First-principles data

## Co₃Zn in R3̄m
HSE06 results
density of states within about 0.2 eV of the Fermi energy: 0.364 states/eV per atom
spin polarization ratio near the Fermi energy: -41.76 %
maximum spin magnetic moment on a single atom: 2.016 Bohr magnetons

## CrZr₂TaC₄ in Cmmm, neutral C-site vacancy (VC) (next to 1 Cr, 1 Ta and 4 Zr), 32-atom cell
PBEsol results
density of states within about 0.4 eV of the Fermi energy: 0.367 states/eV per atom
spin polarization ratio near the Fermi energy: 26.13 %
cell spin magnetic moment: 7.129 Bohr magnetons
maximum spin magnetic moment on a single atom: 1.803 Bohr magnetons

## GeSiC₂ in Ama2, (100) face, 13.2 Å film
HSE06 results
remark: doubtful: the cells may differ in a second way, such as a distortion that only some of them made, so their differences needn't come from the stated change
calculated electronic band gap: 0.00 eV

## SrRhCoSi₂ in I4̄m2
HSE06 results
remark: doubtful: it includes the strain energy of another functional's geometry
ΔHf: -0.67 eV/atom

## Zr₃C₂O in C2/m, F incorporated on the O sublattice (FO), 1 in 6
r2SCAN+rVV10 results
density of states within about 0.4 eV of the Fermi energy: 0.258 states/eV per atom

## MnNi₃Sn₈ in P422
MACE-MPA-0 (machine-learned potential) results
incompressibility: 75 GPa

## MgNb₂Ir₃ in P4/mmm, (110) face, 8.3 Å film
HSE06 results
remark: doubtful: it includes the strain energy of another functional's geometry
surface energy σ: 2.44 J/m²

## Hf₃N₂ in R3̄c, (101̄1) face, 6.8 Å film
r2SCAN results
density of states within about 0.2 eV of the Fermi energy: 0.555 states/eV per atom

## Mg₄In₂N in I4₁/amd, (110) face, 7.7 Å film
SCAN+rVV10 results
remark: doubtful: it includes the strain energy of another functional's geometry
surface energy σ: 1.18 J/m²

## Hf₃TiN₂ in Amm2, neutral Hf-site vacancy (VHf) (site 1 of 2), 24-atom cell
MS1 results
density of states within about 0.4 eV of the Fermi energy: 0.521 states/eV per atom

## Mg₂TiAu₃ in P4/mmm, (110) face, 4.5 Å film
HSE06 results
magnetic moment per atom: 0.37 μ_B/atom

## RbCaVCl₆ in P312, neutral Cl self-interstitial (Clᵢ), 27-atom cell, from the pure elements
PBEsol results
defect formation energy: -0.59 eV

## In4AlAs4Sb in I-4m2, neutral As interstitial, 30-atom cell
r2SCAN results
maximum host-atom displacement: 0.519 angstrom

## lead sesquioxide in Pnma, (001) face, 8.8 Å film
mBEEF results
EA: 4.23 eV

## WPtNi in I4mm, (100) surface, 4.1 Å film
PBEsol results
work function Φ: 4.80 eV

## Au₃In₅Sb in Imm2
OFR2 results
remark: doubtful: it includes the strain energy of another functional's geometry
ΔHf: -0.23 eV/atom

## CaMgAgInSe₄ in I4̄
N12 results
incompressibility: 43 GPa

## NbGe in P2₁3
HISS results
density of states within about 0.2 eV of the Fermi energy: 0.292 states/eV per atom

## ilmenite-type zinc metagermanate in R3̄
GW (G0W0 from r2SCAN) results
calculated electronic band gap: 4.75 eV

## Ti2Cr2C3 in C2/m, (001) surface, 9.6 Å film
r2SCAN results
remark: doubtful: it includes the strain energy of another functional's geometry
surface energy σ: 1.99 J/m²

## Nb₂MoNi in P4/mmm, Ti incorporated on the Nb sublattice (TiNb), 1 in 16
HSE12s results
density of states within about 0.4 eV of the Fermi energy: 0.610 states/eV per atom

## Sc₄As₃S in Cmmm, neutral As self-interstitial (Asᵢ), 32-atom cell
optB88-vdW results
density of states within about 0.4 eV of the Fermi energy: 0.261 states/eV per atom

## BaRuO4 in P21/c, S substituting for O (site 4 of 4), 1 in 16
r2SCAN results
energy of substitution: 1.72 eV

## AuCu₂AlS₄ in I4̄2m, neutral S-on-Au antisite defect (SAu), 32-atom cell
r2SCAN results
average outward breathing displacement of the defect's nearest neighbours: 0.076 angstrom
maximum host-atom displacement: 0.253 angstrom

## BaPdP in I4₁md, (100) face, 4.4 Å film
r2SCAN results
surface energy σ: 0.75 J/m²

## RuIrS₄ in P2₁/c
r2SCAN results
D_calc: 7.689 g cm⁻³
mean NN distance: 2.335 angstrom
a-axis length: 5.667 angstrom
lattice parameter b: 5.666 angstrom
lattice parameter c: 5.671 angstrom
β (conventional cell): 90.52 degrees

## Ca₂AlO₄ in I4/mmm, neutral Al-site vacancy (VAl), 35-atom cell
LDA results
density of states within about 0.4 eV of the Fermi energy: 0.654 states/eV per atom

## Sc₃Zn₂Ga in P4/mmm
HSE06 results
remark: doubtful: it includes the strain energy of another functional's geometry
ΔHf: -0.50 eV/atom

## InGaSTe in P6̄m2, neutral Te-on-S antisite defect (TeS), 32-atom cell, from the pure elements
rVV10 results
defect formation energy: 0.44 eV

## Mg₂AgGaSe₄ in I4̄2m, (100) face, 8.9 Å film
PBEsol results
EA: 4.72 eV

## HfTaSe₃Te in P3m1, Sb incorporated on the Te sublattice (SbTe), 1 in 4
rev-vdW-DF2 results
density of states within about 0.4 eV of the Fermi energy: 0.376 states/eV per atom

## Ag2CdP2S6, sheet
PBEsol results
ionization potential (IP): 6.02 eV